{"formula": "PtTe", "sg": "#166", "case": "+2.4% uniaxial strain along [1-100]", "xc": "rev-vdW-DF2", "DOS near E_F (about ±0.2 eV) [states/eV per atom]": 0.520, "avg. Fermi velocity v_F [10⁵ m/s]": 7.152, "strain energy [meV per atom]": 3.562, "uniaxial stress (+ tensile, − compressive) [GPa]": 1.954}
{"formula": "CaY3Pt4Zn2", "sg": "#5", "xc": "r2SCAN", "DOS near E_F (about ±0.2 eV) [states/eV per atom]": 0.533}
{"formula": "EuMg6In2", "sg": "#123", "xc": "PBEsol", "remark": "doubtful", "DOS near E_F (about ±0.2 eV) [states/eV per atom]": 0.637, "spin polarization around the Fermi energy [%]": 36.75}
{"formula": "Zr3B4", "sg": "Immm", "xc": "r2SCAN-L", "DOS near E_F (about ±0.2 eV) [states/eV per atom]": 0.459}
{"formula": "PtRuAl2", "sg": "Fm-3m", "case": "on the lattice of PtNiAl2", "xc": "r2SCAN", "DOS near E_F (about ±0.2 eV) [states/eV per atom]": 0.256, "avg. Fermi velocity v_F [10⁵ m/s]": 4.995}
{"formula": "CsCl-type NiMn", "case": "+0.8% uniaxial strain along [110]", "xc": "r2SCAN", "DOS near E_F (about ±0.2 eV) [states/eV per atom]": 0.528, "avg. Fermi velocity v_F [10⁵ m/s]": 4.183, "spin polarization around the Fermi energy [%]": -39.13, "largest on-site spin moment [Bohr magnetons]": 3.881, "strain energy [meV per atom]": 0.536, "uniaxial stress (+ tensile, − compressive) [GPa]": 1.756}
{"formula": "TiIrRhIn", "sg": "#119", "xc": "HSE12s", "DOS near E_F (about ±0.2 eV) [states/eV per atom]": 0.230, "avg. Fermi velocity v_F [10⁵ m/s]": 7.854}
{"formula": "CuSiP2", "sg": "#122", "xc": "LDA", "DOS near E_F (about ±0.2 eV) [states/eV per atom]": 0.541}